Task: estimate the TPSS result for MoPdNi2Ge2 (space group P4mm, No. 99) (under uniaxial strain of -1.5% in the [001] direction, other dimensions fixed).
Answer: density of states within about 0.2 eV of the Fermi level 0.814 states/eV per atom

Q: What does PBEsol give for Be2ZnHgS4 (space group P-42m) (-1% biaxial strain in the (001) plane)?
A: The energy relative to the unstrained cell is 1.166 meV/atom and the mean in-plane stress, positive in tension is -1.059 GPa.